AgAl3Ti2 in No. 156, Hf-on-Ti substitution (site 2 of 2), substituted fraction x = 1/8
functional: DFT (r2SCAN)
density of states within about 0.4 eV of the Fermi energy: 0.628 states/eV per atom

MgSc2CSb in P4/mmm, neutral Mg-on-Sc antisite, 30-atom cell
functional: DFT-PBEsol
density of states within about 0.4 eV of the Fermi energy: 0.381 states/eV per atom

MoP in No. 156, Y-on-Mo substitution, substituted fraction x = 1/18
functional: HISS
density of states within about 0.4 eV of the Fermi energy: 0.318 states/eV per atom

MgYZn in P-62m
functional: r²SCAN+rVV10
density of states within about 0.4 eV of the Fermi energy: 0.664 states/eV per atom

Ru6TaTi in No. 123, neutral vacant Ru site (next to 8 Ru, 2 Ta and 2 Ti), cell size N_atoms = 32
functional: SG4
density of states within about 0.4 eV of the Fermi energy: 1.145 states/eV per atom

SrPd2Bi2 in P-1
functional: r²SCAN+D3(BJ)
density of states within about 0.4 eV of the Fermi energy: 0.440 states/eV per atom

CaLa3Se4 in No. 65, S-on-Se substitution (next to 2 Ca and 4 La), substituted fraction x = 1/16
functional: DFT (LDA)
density of states within about 0.4 eV of the Fermi energy: 0.449 states/eV per atom

Al4Ga3Sr2Zn in No. 115, Au-on-Ga substitution (4-fold site), substituted fraction x = 1/12
functional: hybrid DFT (HSE06)
density of states within about 0.4 eV of the Fermi energy: 0.213 states/eV per atom